First-principles data

Task: estimate the ωB97M-V/SMD//B3LYP-D4 result for the Ti-N bond cleavage of TiF3-NHTi(OH)3 by aqueous HO2⁻ with retention of its O-O bond, as a cluster model of the oxidised surface of a nitride of Ti (3 further explicit waters, etchant at 1 mol/L, a path on which the metal first binds the new group) (remark: this method missed its lab check; the metal has fewer neighbors than in many solids, so may react far more easily than its film; the metal may hold too few waters; ωB97M-V's barriers on metals are below measured ones; forms with a further bridge, which can be much lower, were left out).
Answer: ΔG‡ component at 25 °C from the electronic energy in vacuum 7.5 kJ/mol, implicit-solvent correction to the activation free energy at 25 °C 26.6 kJ/mol, ΔZPVE term in ΔG‡ (25 °C) -0.5 kJ/mol, thermal enthalpy correction to ΔG‡ (excluding ZPE) at 25 °C -1.7 kJ/mol and entropic contribution (−TΔS‡) to the Gibbs free energy of activation at 25 °C 1.9 kJ/mol

Q: What does ωB97M-V/SMD//B3LYP-D4 give for the oxidation of the Si-C bond of Si(OH)F2-CH3, a molecular model of low-k SiOCH, by H2O2 with added F⁻ ion in aqueous solution (3 further explicit waters, etchant at 1 mol/L, its parts already together, multistep oxidation) (remark: this method missed its lab check; probably too high, as this functional overestimates saddles with a long O-O bond)?
A: The ΔG‡ component at 25 °C from the electronic energy in vacuum is 29.2 kJ/mol, the implicit-solvent correction to the activation free energy at 25 °C is 49.0 kJ/mol, the ΔZPVE term in ΔG‡ (25 °C) is -1.5 kJ/mol, the thermal enthalpy correction to ΔG‡ (excluding ZPE) at 25 °C is -0.9 kJ/mol and the entropic contribution (−TΔS‡) to the Gibbs free energy of activation at 25 °C is 53.7 kJ/mol.